Calculated properties

formula, space group, system, theory, result
Ta4InBi3O16, P2, -, HSE06, formation energy -2.3 eV/atom
Ba3BiRu2O9, C2/c, neutral O vacancy, r2SCAN, change of the net moment by a vacancy 2 μB